First-principles data

* Ga2Al3O8(100) slab [C2/m, monoclinic], slab thickness = 4.5 Å: PBEsol work function 6.5 eV